{"formula": "perovskite TbVO3", "sg": "Pnma, No. 62", "xc": "r2SCAN+U", "elastic shear modulus [GPa]": 95, "E-modulus [GPa]": 246}
{"formula": "tetragonal ScZr2In", "sg": "I4/mmm, No. 139", "xc": "r2SCAN+rVV10", "elastic shear modulus [GPa]": 47, "E-modulus [GPa]": 120}